Computed values

When a Zn atom (neighbours O at 1.95, 1.97, 1.98 and 2.13 Å; nearest metal Ga at 2.95 Å; 2.15 Å from the defect) at interstitial H (charge +1; as a hydroxyl; nearest metals Zn at 2.2 Å, Zn at 2.4 Å, In at 2.6 Å, Zn at 2.6 Å and Ga at 2.9 Å) in amorphous mixed oxide of indium, gallium and zinc in the atomic proportions 1:3:2 is calculated with LAK ΔSCF on r2SCAN geometries (remark: not checked against measurements; a learned potential made the glass; without the cell's charged background, about 0.2 eV higher per unit of positive charge), the core-level Zn 2p binding-energy shift (relative to its element's mean in the defect-free film) is 0.39 eV.